## ZnCdTe2 (No. 115)
MS2 results
remark: doubtful: it includes the strain energy of another functional's geometry
E_mix (ref. CdTe and ZnTe, both F-43m): 14.39 meV atom⁻¹